Q: What does MS1 give for Cl substituting for Te in ScSbTe (space group I4/mmm) (1 in 10) (remark: doubtful)?
A: The substitution energy E_sub is -0.9 eV.

Q: What does HSE06 hybrid DFT give for CsTlF2(001) (space group C2/m) (16.2 Å thick)?
A: The IP is 6.3 eV.

Task: estimate the r2SCAN meta-GGA result for In_Mg in Mg2YPd5 (space group I4/mmm) (1 out of 8).
Answer: density of electronic states g(E) within roughly 0.4 eV on either side of the Fermi level 0.320 states/eV per atom

Q: What does r²SCAN+D3(BJ) give for a neutral Se vacancy (site 4 of 4) in Pt2SSe2Te (space group Pm) (24-atom cell)?
A: The mean radial shift ⟨Δr⟩ of the defect's first neighbours (negative if inward) is 0.006 Å and the maximum change in position of a host atom is 0.098 Å.